DFT results

Task: estimate the r2SCAN result for AlRh4Mg3 [P4/mmm, no. 123].
Answer: modulus of rigidity 78.4 GPa, elastic modulus 199 GPa, Poisson's ratio σ 0.27, calculated density 7.42 g/cc, bulk modulus (K) 145 GPa and A^U 0.08